Compound & Symmetry & Case & Theory & Remark & Result \\
\hline
amorphous In-Ga mixed oxide with a molar In-to-Ga ratio of 3:1 & - & O atom (neighbours In at 2.03 Å (which has 4 O), In at 2.07 Å (5 O), In at 2.20 Å (6 O); 2.48 Å from the defect) at an O vacancy (charge +1; the missing O was bonded to 2 In and 1 Ga; nearest metals Ga at 1.8 Å, In at 2.1 Å, In at 2.7 Å, In at 2.9 Å and In at 3.7 Å) & r²SCAN & a learned potential made the glass; this form is never the stable one in HSE06 & net s spin on the atom (in its PAW sphere) 0.003 electrons; net p spin on the atom (in its PAW sphere) 0.045 electrons \\
reactant complex of the gas-phase reaction Si(CH3)3(NHSi(CH3)3) + SiF(OH)(OSiH3)2 → Si(CH3)3(OSiF(OSiH3)2) + Si(CH3)3(NH2) & - & singlet; second reactant: a molecular model of a silanol beside a fluoride; surface modeled: silica & ωB97X-D3(BJ) & - & entropy at 298 K and 1 bar relative to the separated reactants -214.6 J/(mol K); total Hirshfeld charge on the first reactant's atoms 0.14 e \\
amorphous phase of In-Ga-Zn-O with 5:1:6 cation stoichiometry & - & O atom (bonded to 2 In and 2 Zn; 3.64 Å from the defect) at interstitial H (charge +1; as a hydroxyl; nearest metals Zn at 2.4 Å, Zn at 2.5 Å, In at 2.5 Å, Zn at 2.5 Å and Ga at 2.6 Å) & r²SCAN & such values missed their lab check; a learned potential made the glass & quadrupole coupling C_Q of ¹⁷O 2.73 MHz; field-gradient asymmetry η 0.60 \\
single Ag adatom on a 1-ML pseudomorphic Ag film on Pt(111) & - & - & r2SCAN+rVV10 & this method missed its lab check on metal adatoms; the slab's magnetism may be an artefact; the added element's arrangement is assumed & adsorption energy from the free atom (negative if bound) -2.572 eV \\
adsorbed AlCl3 on the hydroxylated (001) surface of monoclinic HfO2, with 7.6 bridging OH groups per nm² & - & coverage 0.95 per nm², reacted: split into AlCl2 (on Hf and O) and Cl (on Hf), 1 Al-Cl bond opened & rev-vdW-DF2//r2SCAN+rVV10 & not checked against measurements; counts from the monomer, though the vapour can be largely dimers; other products may be lower & reactive adsorption energy from the gas (negative if exothermic) -2.89 eV \\
BHN(CH3)2* dissociation into N(CH3)2* and BH* on Mo(110) & - & - & harmonic transition-state theory on optB88-vdW//rev-vdW-DF2 & the same calculation in rev-vdW-DF2 missed its lab check on barriers & log10 of the forward rate constant in s⁻¹ (200 °C) -0.6; log10 of the forward rate constant in s⁻¹ (300 °C) 1.8; log10 of the forward rate constant in s⁻¹ (400 °C) 3.5; log10 of the backward rate constant in s⁻¹ (300 °C, per site at unit coverages) 4.9 \\
gaseous BiCl2⁺ & - & singlet, cation of: bismuth dichloride & ωB97X-D3(BJ) & - & Hirshfeld charge on the Bi atom 1.02 e; Hirshfeld charge on each Cl atom -0.01 e \\
lithium niobate & R3c & LiNbO3 prototype, fully relaxed shear in the (01-12)[0-111] slip system & r²SCAN & - & shear modulus (at small strain) 78 GPa \\
the gas-phase reaction C6H5NH2 + Si(NH2)(OSiH3)3 → NH3 + Si(OSiH3)3(NHC6H5) & - & second reactant: a molecular model of an amino group on oxide; surface modeled: silicon oxynitride & transition-state theory with Eckart tunneling on ωB97M-V//ωB97X-D3(BJ) & not checked against measurements & log10 of the rate constant in cm³ molecule⁻¹ s⁻¹ (100 °C, high-pressure limit) -33.4; log10 of the rate constant in cm³ molecule⁻¹ s⁻¹ (200 °C, high-pressure limit) -30.2; log10 of the rate constant in cm³ molecule⁻¹ s⁻¹ (300 °C, high-pressure limit) -28.1; log10 of the rate constant in cm³ molecule⁻¹ s⁻¹ (400 °C, high-pressure limit) -26.6 \\
dimerized Si(100)-(2×1) with one terminal Si-H bond per dimer atom & - & etch step (*Si)SiBr3 + HBr(g) → *SiH + SiBr4(g) (HBr breaking the last Si-Si back bond; once the site has reacted with 2 HBr), 1.18 nm² slab model & transition-state theory on HSE06-D3(BJ)//r2SCAN+rVV10 & r2SCAN+rVV10 missed its lab check on barriers; a lower path may exist & log10 of the rate of crossing the barrier in s⁻¹ (from the gas at 1 Torr, per free site, 25 °C) -24.2; log10 of the rate of crossing the barrier in s⁻¹ (from the gas at 1 Torr, per free site, 250 °C) -12.6; log10 of the rate of crossing the barrier in s⁻¹ (from the gas at 1 Torr, per free site, 600 °C) -6.3; log10 of the rate constant of crossing the barrier in s⁻¹ (from the adsorbed state, 25 °C) -19.1; log10 of the rate constant of crossing the barrier in s⁻¹ (from the adsorbed state, 250 °C) -5.9; log10 of the rate constant of crossing the barrier in s⁻¹ (from the adsorbed state, 600 °C) 1.1 \\
amorphous SiO2 with 4.1 OH per nm² & - & isopropoxodimethylaluminium adsorbed on a full inhibitor layer of acetic acid (bound by AcOH + OH* → C2H3O2* + H2O; 3.4 per nm²), less one molecule per cell,, 1.45 nm² cell, gas at 10 Pa & transition-state theory on ωB97M-V//r2SCAN+rVV10 & not checked against measurements; one patch of a glass that a learned potential made; the slab has a lower form; with estimated vibrations & log10 of the equilibrium fractional coverage by the intact molecule, ignoring reactions (250 °C) -2.6 \\
a single Cu adatom on Cu(100) with Cr in a quarter of its top layer & - & - & r2SCAN+rVV10 & this method missed its lab check on metal adatoms; the added element's arrangement is assumed & adsorption energy from the free atom (negative if bound) -3.427 eV \\
polar orthorhombic (Pca21) ZrO2 with Gd on 6.25% of the cation sites, Ge on 3.12% of the cation sites and compensating vacancies on 1.56% of the O sites & - & stress-free, one quasi-random Zr29Gd2GeO63 cell, single domain, axis 1 the long one and 3 along the polarization as counted from fluorite & r2SCAN+rVV10 & - & clamped-ion elastic constant C33 425 GPa \\
Si2CN4 & Aea2 & interstitial Zn & DD-RSH-CAM & a lower state may be missing; this method missed its lab check & transition level above valence band (+2/0) 3.79 eV; transition level below conduction band (+2/0) 3.68 eV \\
gaseous Mo(OHCH2O)(OH)F2 & - & - & ωB97M-V//ωB97X-D3(BJ) & the singlet is spin-contaminated, so the true gap may be twice this & energy of the singlet relative to the triplet 34.3 kJ/mol \\
antipolar Pbca-Hf0.5Zr0.5O2 with 18.8% of the host cations replaced by gadolinium and 4.69% of the oxygen sites left vacant to compensate & - & fully relaxed Hf13Zr13Gd6O61 supercell, one special quasi-random structure & HSE06 on r2SCAN+rVV10 geometries & not checked against measurements; the antipolar phase is strongly distorted; a more distorted form of the stress-free antipolar phase is lower; 4f levels left out & theoretical band gap (counting any defect levels) 5.36 eV \\
gaseous WHF3⁻ & - & doublet, anion of: trifluorohydridotungsten & ωB97X-D3(BJ) & a ground state's spin is unsure & zero-point energy 0.316 eV; lowest harmonic wavenumber 121 cm-1; highest harmonic wavenumber 1771 cm-1 \\
amorphous phase of In-Ga-Zn-O with 1:3:6 cation stoichiometry & - & Ga atom (neighbours O at 1.87, 1.88 and 1.97 Å; nearest metal Ga at 2.63 Å; 1.12 Å from the defect) with the most spin in its sphere at an O vacancy (charge +1; the missing O was bonded to 2 Ga and 1 Zn; nearest metals Ga at 1.1 Å, Ga at 2.1 Å, Zn at 2.4 Å, Zn at 3.1 Å and Zn at 3.6 Å) & HSE06 on r2SCAN geometries & a learned potential made the glass; this form is never the stable one in HSE06 & net s spin on the atom (in its PAW sphere) 0.054 electrons; net p spin on the atom (in its PAW sphere) 0.088 electrons; net d spin on the atom (in its PAW sphere) 0.021 electrons \\
Si(001)-(2×1):H with one C atom immediately below the reaction site, which is itself not part of the H coverage & - & reaction Cl* + H* → HCl(g) (recombinative desorption) at neighbouring atoms of two dimers in one row (Si-Cl and Si-H), lateral cell area of 2.36 nm² & rev-vdW-DF2//r2SCAN+rVV10 & r2SCAN+rVV10 missed its lab check on barriers; the saddle may be that of another motion & activation barrier 2.80 eV; reverse barrier (from the adsorbed products) -0.11 eV; overall barrier (largest rise from any state to a later one, desorption included) 3.18 eV \\
polar o-phase (Pca21) Hf0.5Zr0.5O2 (001) film with 2 layers of metal ions and vacuum on both sides & - & c-axis polarization, alternating hafnium and zirconium planes, uptake of 2 H2O per face, negative face gaining 1 H⁺ from the positive face, both per 26 Å² cell & r2SCAN+rVV10 & not checked against measurements & mean bond length in cation layer 1 (counted from the polarization's positive face) 2.140 Å; mean bond length in cation layer 2 (counted from the polarization's positive face) 2.135 Å \\
unsupported 6-cation-layer ZrO2 (001) slab cleaved from the monoclinic P21/c phase & - & 2 O removed per 27 Å² of each surface, with 2 F added in place of each & r2SCAN+rVV10 & not checked against measurements & effective coordination number in cation layer 1 (counted from the surface, mean of both faces) 6.6; effective coordination number in cation layer 2 (counted from the surface, mean of both faces) 6.8; effective coordination number in cation layer 3 (counted from the surface, mean of both faces) 6.8 \\
amorphous InGaZnO4 & - & O atom (neighbours Ga at 1.85 Å (which has 4 O), Ga at 1.93 Å (5 O), In at 2.09 Å (4 O)), defect-free, quenched sample 7, 1 eV broadening, energy scale calibrated to ZnO's measured peak & r2SCAN with half a core hole & such values missed their lab check; a learned potential made the glass & onset of the O K-edge absorption (where the cross-section reaches 0.25 Mb) 531.99 eV; centroid of the O K-edge absorption (over 528 to 548 eV) 538.91 eV; peak energy of the O K-edge absorption (1st of 2 peaks) 536.8 eV; peak energy of the O K-edge absorption (2nd of 2 peaks) 546.4 eV \\
(Y, Ta):Hf0.5Zr0.5O2, antipolar orthorhombic Pbca, Y/(all cations) = 6.25%, Ta/(all cations) = 6.25% & - & fully relaxed Hf14Zr14Y2Ta2O64 supercell, one special quasi-random structure & HSE06 on r2SCAN+rVV10 geometries & not checked against measurements & theoretical band gap (counting any defect levels) 5.33 eV \\
aqueous cleavage of the Si-O bond of Si(CH=CH2)(OH)2-OSiH3 (a cluster model of a low-k film or a silane's monolayer) by acid hydrolysis with H3O⁺ & - & associative pathway, 3 additional explicit waters, etchant concentration 1 mol/L & ωB97M-V/SMD//B3LYP-D4 & this method missed its lab check; the change with temperature is unreliable; a structure keeps a stray imaginary mode; probably too high, as the hydronium must stay beside the bond & Gibbs energy barrier at 80 °C (largest rise from the reactants or any minimum reached first) 99.7 kJ/mol; log10 of the Eyring rate per bond in s⁻¹ (80 °C, 1 mol/L of etchant) -1.9; Gibbs energy barrier at 160 °C (largest rise from the reactants or any minimum reached first) 116.0 kJ/mol; log10 of the Eyring rate per bond in s⁻¹ (160 °C, 1 mol/L of etchant) -1.0 \\
amorphous phase of In-Ga-Zn-O with 4:1:1 cation stoichiometry & - & O atom (neighbours Ga at 1.94 Å (which has 4 O), Ga at 1.98 Å (3 O), In at 2.23 Å (6 O), In at 2.41 Å (5 O); 1.71 Å from the defect) at an O vacancy (charge 0; the missing O was bonded to 1 In and 2 Ga; nearest metals Ga at 1.4 Å, In at 1.9 Å, Ga at 2.0 Å, In at 3.5 Å and In at 3.6 Å) & r²SCAN & such values missed their lab check; a learned potential made the glass & quadrupole coupling C_Q of ¹⁷O 2.79 MHz; field-gradient asymmetry η 0.45 \\
Ir(CO)4_ads on iridium (111) & - & - & rev-vdW-DF2 & this method missed its lab check; a ligand is bound by another atom than usual; some starts fell apart, so it may be short-lived & formation energy (against Ir(s), CH4(g), H2O(g) and H2(g)) 4.98 eV \\
gas-phase reaction PH2(NHtBu) → PH + tBuNH2 & - & - & PBE0-D3(BJ) & not checked against measurements & reaction enthalpy at 298 K 202.6 kJ/mol; reaction entropy at 298 K and 1 bar 150 J/(mol K) \\
β-silicon nitride & P63/m & N self-interstitial (N_{i}), charge -3, C3h symmetry, atom: the defect's N, with 3 Si as neighbours & PBEsol at r2SCAN's lattice & - & single-atom (Einstein) wavenumber (stiffest axis, with all other atoms held) 852 cm-1 \\
one Sn atom filling a monovacancy 1.8 Å beneath the Rh(100) surface & - & - & rev-vdW-DF2 & this method missed its lab check on pure metals & substitution energy (Sn taken from solid α-Sn, Rh returned to solid Rh) -0.56 eV; segregation energy (from the like site 3.7 Å deep, negative if this site is favored) -0.10 eV \\
gaseous CHClBr2 & - & name: dibromochloromethane & binary-encounter-Bethe (BEB) theory on Hartree-Fock orbitals with an ωB97M-V threshold & not checked against measurements & total electron-impact ionization cross section at 100 eV 12.1 Å²; total electron-impact ionization cross section at 200 eV 9.25 Å²; total electron-impact ionization cross section at 500 eV 5.26 Å²; total electron-impact ionization cross section at 1000 eV 3.14 Å² \\
amorphous phase of In-Ga-Zn-O with 2:1:2 cation stoichiometry & - & In atom (bonded to 6 O; 3.83 Å from the defect) at an O vacancy holding two H (charge +2; as one H on metal and a hydroxyl; the missing O was bonded to 2 In, 1 Ga and 1 Zn; nearest metals Zn at 1.9 Å, In at 2.2 Å, Ga at 2.4 Å, In at 2.6 Å and Zn at 3.2 Å) & LAK on r2SCAN geometries & such values missed their lab check, which had only other elements; a learned potential made the glass & quadrupole coupling C_Q of ¹¹⁵In 200 MHz \\
amorphous In-Zn mixed oxide with a molar In-to-Zn ratio of 1:3 & - & Zn atom (bonded to 4 O; 2.92 Å from the defect) at an O vacancy (charge +2; the missing O was bonded to 3 In and 1 Zn; nearest metals In at 2.0 Å, In at 2.2 Å, In at 2.6 Å, Zn at 2.8 Å and Zn at 2.9 Å) & r²SCAN & not checked against measurements; a learned potential made the glass; includes a lasting rearrangement of the glass; without the cell's charged background, about 0.2 eV higher per unit of positive charge; with the core hole its sign may differ & initial-state Zn 1s binding-energy shift (relative to its element's mean in the defect-free film) 0.19 eV; initial-state Zn 1s binding-energy shift (relative to the same atom without the defect) 0.03 eV \\